Calculated properties

compound & symmetry & theory & cell volume per atom [Å³/atom] \\
\hline
Sc2Rh3Zn2 & C2/m, monoclinic & r2SCAN & 15.6 \\
Ra2HOAt & C2/m, monoclinic & r2SCAN+rVV10 & 31.5 \\
Ca5CuGa4 & P4/mmm & r2SCAN & 23.9 \\
C16H17NO4 & P21 & r2SCAN+rVV10 & 9.0 \\
K2CdPu3O12 & P2/c, monoclinic & r2SCAN & 16.1 \\
K2Au & I4/mcm, tetragonal & r2SCAN & 40.5 \\
Ti5CO2N2 & R-3m, rhombohedral & r2SCAN & 9.8 \\
Mn3Co4Sb & I4/mmm & r2SCAN & 12.4 \\